Computed values

Compound; Symmetry; Functional; c44 [GPa]; Poisson's ratio from the Hill-averaged bulk and shear moduli; Isotropic aggregate VP [km s⁻¹]; Isotropic aggregate VS [km s⁻¹]; Debye temperature (elastic) [K]
Mg6Rh2Pd; P-3m1; PET-OMAD-S (machine-learned potential); 28.49; 0.306; 4.924; 2.604; 339.5
CoPtNi2; I-4m2; MACE-MPA-0 (machine-learned potential); 133.3; 0.291; 5.423; 2.945; 424.2
CaAuZn₃; I4mm; PET-OMat-S (machine-learned potential); 18.80; 0.401; 3.242; 1.320; 163.9
Li₂CdSiSe₄; I4̄2m; HSE; 19.19; 0.304; 3.860; 2.049; 236.6